{"formula": "rhombohedral InSe", "case": "Sn-for-Se substitution, lattice site of multiplicity 3 and Wyckoff letter a, bonded to 3 In, bond lengths averaging 2.65 Å", "xc": "r2SCAN+rVV10", "remark": "this charge state isn't settled", "minimum Sn–In interatomic distance in charge state 0 [Å]": 2.74, "Sn displacement from the ideal lattice site, charge state 0 [Å]": 0.24}
{"formula": "zinc-blende InP", "sg": "F4̄3m, #216", "case": "Sn-for-P substitution", "xc": "DD-RSH-CAM", "minimum Sn–In interatomic distance in charge state +2 [Å]": 2.74, "Sn displacement from the ideal lattice site, charge state +2 [Å]": 0.09, "minimum Sn–In interatomic distance in charge state +1 [Å]": 2.69, "Sn displacement from the ideal lattice site, charge state +1 [Å]": 0.07, "minimum Sn–In interatomic distance in charge state -1 [Å]": 2.65, "Sn displacement from the ideal lattice site, charge state -1 [Å]": 0.04}